Simulation summary

crystal	symmetry	system	theory	result	experiment
ordered Mg0.5Cd0.5Te	No. 156	-	GGA-PBEsol	mass per unit volume 4.809 g/cm³; average nearest-neighbor distance ⟨d_NN⟩ 2.798 Å; lattice constant a 4.575 Å; lattice constant c 14.93 Å; mean Te-site bond distance (CN = 4) 2.801 Å	-
zinc blende AlP	-	+1% isotropic strain within the (001) plane	GGA-PBEsol	mass per unit volume 2.322 g/cm³; average nearest-neighbor distance ⟨d_NN⟩ 2.379 Å; shortest P–neighbor distance in the first coordination shell 2.379 Å; distance from P to its farthest first-shell neighbor 2.379 Å; strain perpendicular to the (001) plane -1.052 %	unstrained AlP (cubic, F-43m): density = 2.4 g/cm³ (300 K)
silver tantalum oxide (AgTaO3)	No. 167	-	GGA-PBEsol	mass per unit volume 9.347 g/cm³; average nearest-neighbor distance ⟨d_NN⟩ 2.066 Å; lattice constant a 5.477 Å; lattice constant c 13.82 Å; mean Ag-site bond distance (CN = 6) 2.590 Å	AgTaO3 (perovskite type): density = 9.244 g/cm³ (X-ray cell volume)
Al4Sb3As	R3m	-	GGA-PBEsol	mass per unit volume 4.108 g/cm³; average nearest-neighbor distance ⟨d_NN⟩ 2.589 Å; lattice constant a 4.278 Å; lattice constant c 41.93 Å; mean Sb-site bond distance (CN = 4) 2.648 Å	-